{"formula": "titanium disilicide (TiSi2)", "sg": "#63", "case": "exchange of a host Si atom with a neighboring Si vacancy, 2.38 Å jump with fractional vector 0, 0.12, 0.5, from the 4c Si site whose nearest neighbor is Si at 2.38 Å to an equivalent one", "xc": "r²SCAN + a wind-force scattering model", "remark": "this method missed its lab check; the scattering model may not suit this case; its sign is often wrong in transition metals", "electron-wind coefficient K = Z*_wind ρ for current along the jump (negative for a push along the electron flow) [μΩ cm]": 42, "K (= Z*_w·ρ, I ∥ b, negative along the electron flow) [μΩ cm]": 27, "wind effective valence multiplied by resistivity, K, for current flow parallel to c (negative sign for a wind force along the electron flow) [μΩ cm]": 54}
{"formula": "platinum (Pt)", "sg": "#225", "case": "three-layer (111) twin lamella, both faces together", "xc": "PBEsol on r²SCAN geometries", "remark": "not checked against measurements", "fault energy per unit area [mJ/m²]": 311}
{"formula": "a-InZnO (In:Zn = 1:1)", "case": "H atom (neighbours Zn at 1.72 Å (which has 4 O), Zn at 1.78 Å (4 O), In at 2.43 Å (5 O); nearest O at 2.49 and 2.52 Å) at interstitial H (charge 0; as H on metal; nearest metals Zn at 1.7 Å, Zn at 1.8 Å, In at 2.4 Å, Zn at 3.2 Å and In at 3.3 Å)", "xc": "HSE06 on r²SCAN geometries", "remark": "a learned potential made the glass; the structure isn't a minimum in HSE06; this form is never the stable one in HSE06", "isotropic part of the ¹H hyperfine tensor [MHz]": 615, "smallest-magnitude principal value of the ¹H hyperfine tensor [MHz]": 614, "¹H hyperfine coupling tensor principal component (intermediate in magnitude) [MHz]": 615, "A_max(¹H) (hyperfine principal value of largest magnitude) [MHz]": 616}
{"formula": "non-polar orthorhombic (Pbcn) Hf0.5Zr0.5O2 with Ta on 6.25% of the cation sites and N on 3.12% of the anion sites", "case": "stress-free, one quasi-random Hf15Zr15Ta2O62N2 cell", "xc": "HSE06 on r²SCAN+rVV10 geometries", "remark": "not checked against measurements", "highest occupied electronic level measured from that of the polar Pca2_1 structure, with energies lined up at the anions [eV]": 0.00, "E_CBM − E_CBM(polar Pca21 phase), aligned at the anions [eV]": 0.20}
{"formula": "gaseous AsFCl", "case": "name: chlorofluoroarsenic", "xc": "ωB97M-V without VV10//ωB97X-D3(BJ)", "remark": "not checked against measurements", "mean static electronic polarizability volume α′ [Å³]": 6.67}
{"formula": "a-Al2O3 with a surface OH coverage of 7.2 per nm²", "case": "bis(ethylcyclopentadienyl)ruthenium adsorbed on a full inhibitor layer of acetic acid (bound by AcOH + OH* → C2H3O2* + H2O; 5.4 per nm²), 1.11 nm² cell, gas at 10 Pa", "xc": "transition-state theory on r²SCAN+rVV10", "remark": "not checked against measurements; crowded by its periodic images; one patch of a glass that a learned potential made; the reference layer relaxed to a lower form; the slab has a lower form; with estimated vibrations", "log10(equilibrium coverage) of the molecularly adsorbed species at 250 °C, as a fraction of sites and with reactions neglected": -7.3}
{"formula": "Si substituting for Ni at the coincidence interface of NiAl(110) with Ta-terminated WC-type TaN(0001)", "case": "one solute atom per 1.51 nm², matched at 13:20 surface cells, rotated by 16.1°, TaN strained by 1.5% and -0.6%", "xc": "r²SCAN", "remark": "not checked against measurements; an idealized interface, with no sites tried inside the TaN", "segregation energy at the most stable site, relative to a substitutional site in bulk NiAl (negative = favorable segregation) [eV]": -1.42}
{"formula": "a-InZnO (In:Zn = 5:1)", "case": "O atom (neighbours Zn at 2.06 Å (which has 5 O), In at 2.15 Å (5 O), In at 2.24 Å (6 O), In at 2.40 Å (5 O); 3.84 Å from the defect) at an O vacancy (charge 0; the missing O was bonded to 4 In; nearest metals In at 1.8 Å, In at 2.0 Å, In at 2.8 Å, In at 2.8 Å and In at 3.7 Å)", "xc": "r²SCAN", "remark": "not checked against measurements; a learned potential made the glass; the structure isn't a minimum in HSE06; it may ionize in a larger cell; includes a lasting rearrangement of the glass; with the core hole its sign may differ", "O 1s XPS binding energy shift (initial-state approximation) referenced to the mean of all O sites in the defect-free film [eV]": 0.04, "ΔE_B(O 1s, initial state) with respect to the same site in the defect-free cell [eV]": -0.51}
{"formula": "amorphous InGaZnO4 of low density (5.53 g/cm³)", "case": "O atom (bonded to 3 In; 1.79 Å from the defect) at interstitial H (charge +1; as a hydroxyl; nearest metals Ga at 2.3 Å, In at 2.8 Å, In at 2.9 Å, In at 3.2 Å and In at 3.3 Å)", "xc": "LAK on r²SCAN geometries", "remark": "such values missed their lab check; a learned potential made the glass", "NQCC C_Q for ¹⁷O [MHz]": -3.30}
{"formula": "β-Si3N4(0001) (NH2: 6.0 nm⁻², NH: 6.0 nm⁻²)", "case": "band of the rock of NH2 bonded to Si (5 modes per cell) at the reacting site before the step N-H* + Hf(NMe2)4 → N-Hf(NMe2)3* + HNMe2, 1.5 nm² cell", "xc": "r²SCAN+rVV10", "remark": "not checked against measurements", "integrated IR absorption intensity per cell, polarised along the surface normal [km/mol]": 7.3}
{"formula": "wet-chemical Si-Si bond oxidation by aqueous peracetic acid in a Si(OH)F2-SiH3 cluster representing silicon", "case": "3 further explicit waters, etchant at 1 mol/L, multistep oxidation", "xc": "ωB97M-V/SMD//B3LYP-D4", "remark": "this method missed its lab check", "Gibbs free energy of the reactant complex relative to the separated reactants at 25 °C [kJ/mol]": 16.8, "ΔG‡(TS1) vs. separated reactants (Si–O formation + H transfer, 25 °C) [kJ/mol]": 46.2, "Gibbs energy of the addition intermediate at 25 °C measured from the isolated reactants [kJ/mol]": 39.0, "G(TS2) − G(separated reactants) at 25 °C (TS2: Si–O formation, Si–Si and O–O cleavage) [kJ/mol]": 54.9, "product-complex free energy at 25 °C, referenced to the free reactants [kJ/mol]": -529.5}
{"formula": "the gas-phase dissociative electron attachment e⁻ + BMe(NH2)2 → B(NH2)2 + CH3⁻", "xc": "CCSD(T)//ωB97X-D3(BJ)", "remark": "not checked against measurements", "thermochemical threshold E_th(0 K) [eV]": 4.40}
{"formula": "BBB on Rh(211)", "xc": "optB88-vdW//rev-vdW-DF2", "remark": "the same calculation in rev-vdW-DF2 missed its lab check; the surface itself rearranges; some starts fell apart, so it may be short-lived", "formation energy relative to BH3(g) and H2(g) [eV]": -4.40}
{"formula": "reaction MoCp(CO)(NO)* → MoCp(NO)* + CO* on Mo(110)", "xc": "optB88-vdW//rev-vdW-DF2", "remark": "the same calculation in rev-vdW-DF2 missed its lab check", "activation energy from the adsorbed reactant [eV]": 0.86}
{"formula": "reaction TiBr4* + Al* → TiBr3* + AlBr* on Al-terminated γ-TiAl(110)", "xc": "r²SCAN+rVV10//rev-vdW-DF2", "remark": "the same calculation in rev-vdW-DF2 missed its lab check; the slab's lower magnetic state isn't used", "E_a relative to separately adsorbed reactants [eV]": 0.11}
{"formula": "V_O with 2 added F near the a-SiO2/a-InGaZnO4 interface", "case": "1.3 Å into the amorphous InGaZnO4 from interface 1", "xc": "r²SCAN", "remark": "one site in one model; a lower structure may be missing; not checked against measurements", "interstitial-F binding energy (positive if bound) relative to 2 separate F_i 5.1 Å into amorphous InGaZnO4, Fermi energy at the a-InGaZnO4 VBM [eV]": 0.06, "interstitial-F binding energy (positive if bound) relative to 2 separate F_i 5.1 Å into amorphous InGaZnO4, Fermi energy at the a-InGaZnO4 gap center [eV]": 2.12, "F binding energy, positive when bound, referenced to 2 separate F_i 5.1 Å into a-InGaZnO4, E_F at the CBM of a-InGaZnO4 [eV]": 2.12}
{"formula": "CrB-type tantalum monoboride", "xc": "r²SCAN + Boltzmann transport", "remark": "this method missed its lab check", "ρ_ph along the a axis at 295 K [μΩ cm]": 11.5, "phonon-limited electrical resistivity along b at 295 K [μΩ cm]": 8.05, "ρ_c(295 K), phonon-limited [μΩ cm]": 7.72, "direction-averaged phonon-limited resistivity at 295 K [μΩ cm]": 8.81}
{"formula": "rutile titanium dioxide", "sg": "#136", "case": "fluorine-for-oxygen substitution (FO), charge 0, spin 1/2, about Cs symmetry, nucleus: Ti with 5 O at 1.98 to 2.04 Å and 1 F at 2.08 Å, with the most spin", "xc": "PBEsol on HSE06 geometries", "remark": "not checked against measurements", "e²qQ/h of ⁴⁷Ti [MHz]": -0.02}
{"formula": "the aqueous oxidation of the Si-C bond of SiF3-CH3 (a cluster model of a low-k organosilicate) by H2O2 with F⁻", "case": "3 further explicit waters, etchant at 1 mol/L, its parts already together, multistep oxidation", "xc": "ωB97M-V/SMD//B3LYP-D4", "remark": "this method missed its lab check; the change with temperature is unreliable; probably too high, as this functional overestimates saddles with a long O-O bond", "largest free energy barrier at 80 °C measured from the reactants or any preceding on- or off-pathway minimum [kJ/mol]": 143.8, "lg(k/s⁻¹) per bond from Eyring theory at 80 °C and c(preassociated etchant) = 1 mol/L": -8.4}
{"formula": "freestanding nanosheet of polar Pmn2_1-phase HfO2 with (011) faces and 5 cation layers", "case": "indexed on a 3.4 × 5.1 × 3.8 Å cell, with 1 × (OH⁻ added on the positive face and H⁺ added on the negative face) per 43 Å² cell, faces named by its polarization as cut", "xc": "LDA on r²SCAN+rVV10 geometries", "remark": "not checked against measurements; the film left that phase as it relaxed, and what it became depends on the search; rough, as the bare film leaves this phase", "H2O adsorption energy per pair of charges placed on the faces, relative to the clean slab (negative if exothermic) [eV]": -0.827}
{"formula": "atomic C on the Al-terminated θ-CuAl2(001) surface", "case": "1.4 C atoms/nm², most stable site", "xc": "rev-vdW-DF2", "C vib. freq. (fixed host, min. of 3 modes) [cm⁻¹]": 460, "C local vibrational mode (LVM) frequency, middle of three, host frozen [cm⁻¹]": 502, "highest of three vibrational eigenfrequencies with only the C atom free to move [cm⁻¹]": 508}
{"formula": "HfZrO4", "sg": "Pc", "case": "Al on Hf's site, polar orthorhombic phase, Hf and Zr in alternate (001) planes, charge +1, spin 1, about C1 symmetry, nucleus: O with 1 Hf at 2.02 Å, 1 Zr at 2.12 Å and 1 O at 2.26 Å, 2.78 Å from the atom with the most spin", "xc": "HSE06", "remark": "a lower, rearranged state exists", "site-projected net spin of p character (PAW sphere) [electrons]": 0.515}
{"formula": "single neon atom on a suspended graphene membrane with one six-membered ring removed and the 6 pore-rim atoms replaced by oxygen", "xc": "r²SCAN+rVV10", "remark": "r2SCAN+rVV10 missed its lab check on the few such cases measured; only a gas that has settled in a well meets a barrier", "energy at the translocation transition state relative to the isolated gas species and membrane [eV]": -0.040}
{"formula": "zinc-blende AlP", "sg": "F-43m", "case": "Na on Al's site", "xc": "r²SCAN with HSE06 band edges + a polaron self-interaction correction", "(-1/-2) CTL above the VBM [eV]": 1.46, "(-1/-2) CTL below the CBM [eV]": 0.82}